crystal; space group; system; method; remark; substitution energy [eV]
CaY3; P-6m2; strontium-on-yttrium substitution (SrY) (next to 12 Y), 1 in every 27 substituted; DFT (r2SCAN); -; 0.91
manganese mononitride; I4/mmm; gold-on-manganese substitution (AuMn), 1 in every 16 substituted; MACE-MPA-0 (machine-learned potential); -; 4.47
dititanium carbide; I4_1/amd; vanadium-on-titanium substitution, 1 in every 16 substituted; r2SCAN+SOC; -; 0.51
Y6Pt13Ga4; Im-3m; silver-on-platinum substitution (AgPt) (6-fold site), 1 in every 26 substituted; r2SCAN+SOC; doubtful: it includes the strain energy of another functional's geometry; 2.50
Rh3Te8; R-3; iodine-on-tellurium substitution (ITe) (4-fold site), 1 in every 24 substituted; hybrid DFT (HSE06); doubtful: it includes the strain energy of another functional's geometry; 0.88
Sr2InNbO6; P2_1/c; germanium-on-niobium substitution (GeNb), 1 in every 4 substituted; r2SCAN+D3(BJ)-ATM; doubtful: it includes the strain energy of another functional's geometry; 6.56
BaPt2In; P6_3/mmc; strontium-on-barium substitution (SrBa), 1 in every 8 substituted; PET-OMAD-S (machine-learned potential); -; -0.04
Ni6In2SnSb; P2; Pb substituting for In (site 2 of 2), 1 in 6; r2SCAN+rVV10+SOC; doubtful: it includes the strain energy of another functional's geometry; 0.46